Simulation summary

Task: estimate the r²SCAN result for Ti2SnC MAX phase (#194).
Answer: plasma energy (a) 5.2 eV and plasma energy (c) 3.3 eV

Q: What does GGA-PBEsol give for Rh2FeGa (#225)?
A: The plasma energy (carriers by spin, majority) is 4.0 eV, the states at Fermi level (carriers by spin, majority) is 0.083 per eV per atom, the electron phonon coupling lambda (carriers by spin, majority) is 0.10, the transport electron phonon coupling (carriers by spin, majority) is 0.10, the plasma energy (carriers by spin, minority) is 1.9 eV and the states at Fermi level (carriers by spin, minority) is 1.30 per eV per atom.

Task: estimate the r²SCAN result for YPtP (#187).
Answer: plasma energy (a) 4.3 eV and plasma energy (c) 4.2 eV

Q: What does r²SCAN give for Sc3NiC4 (#71)?
A: The plasma energy is 2.6 eV, the root mean square Fermi speed is 0.37 ×10⁶ m/s, the coupling weighted logarithmic mean phonon energy is 41 meV, the coupling weighted root mean square phonon energy is 50 meV, the lambda times mean square phonon energy is 680 meV² and the phonon energy below which half of lambda lies is 45 meV.

Task: estimate the r²SCAN result for CaRu2SiP (#107).
Answer: plasma energy 4.0 eV, root mean square Fermi speed 0.42 ×10⁶ m/s, states of both spins at Fermi level 0.56 per eV per atom, electron phonon coupling lambda 0.39, transport electron phonon coupling 0.42 and phonon energy below which half of the transport coupling lies 22 meV

Q: What does r²SCAN give for SrPd2SnSi (P4/nmm)?
A: The plasma energy is 4.8 eV, the root mean square Fermi speed is 0.63 ×10⁶ m/s, the coupling weighted logarithmic mean phonon energy is 9.0 meV, the coupling weighted root mean square phonon energy is 14 meV, the lambda times mean square phonon energy is 130 meV² and the phonon energy below which half of lambda lies is 8.4 meV.

Q: What does PBEsol + SOC give for Y3Au2 (#127)?
A: The plasma energy (a) is 1.3 eV and the plasma energy (c) is 2.1 eV.

Q: What does r²SCAN give for D023 HfAl3?
A: The plasma energy is 4.7 eV, the root mean square Fermi speed is 0.73 ×10⁶ m/s, the coupling weighted logarithmic mean phonon energy is 23 meV, the coupling weighted root mean square phonon energy is 28 meV, the lambda times mean square phonon energy is 180 meV² and the phonon energy below which half of lambda lies is 26 meV.

Task: estimate the r²SCAN result for NbPt2 (#71).
Answer: plasma energy (a) 8.4 eV, plasma energy (b) 5.9 eV and plasma energy (c) 3.8 eV

Task: estimate the r²SCAN result for In3S4 (#227).
Answer: plasma energy 3.5 eV, root mean square Fermi speed 0.60 ×10⁶ m/s, coupling weighted logarithmic mean phonon energy 9.9 meV, coupling weighted root mean square phonon energy 16 meV, lambda times mean square phonon energy 370 meV² and phonon energy below which half of lambda lies 8.0 meV

Task: estimate the GGA-PBEsol result for ScFe2 (#227).
Answer: plasma energy (carriers by spin, majority) 2.3 eV, states at Fermi level (carriers by spin, majority) 0.47 per eV per atom, electron phonon coupling lambda (carriers by spin, majority) 0.31, transport electron phonon coupling (carriers by spin, majority) 0.34, plasma energy (carriers by spin, minority) 2.9 eV and states at Fermi level (carriers by spin, minority) 0.28 per eV per atom

Task: estimate the r²SCAN result for B19 MoIr.
Answer: plasma energy 7.0 eV, root mean square Fermi speed 0.65 ×10⁶ m/s, states of both spins at Fermi level 0.65 per eV per atom, electron phonon coupling lambda 0.54, transport electron phonon coupling 0.53 and phonon energy below which half of the transport coupling lies 22 meV